Computed values

We ran r²SCAN+SOC on CuGaRbN$_2$ (P-4m2) and found that its DOS near E$_F$ (about ±0.2 eV) is 0.769 states/eV per atom.
We ran LDA on a 2D slab of Re$_2$S$_3$Se and found that its DOS near E$_F$ (about ±0.2 eV) is 0.241 states/eV per atom.
We ran PBE on Ni3Ag3Sn2 (P4mm) (at 10 GPa) and found that its DOS near E$_F$ (about ±0.2 eV) is 0.449 states/eV per atom.
We ran PBEsol on FeB4 (Pnnm) (at 5 GPa) and found that its DOS near E$_F$ (about ±0.2 eV) is 0.325 states/eV per atom.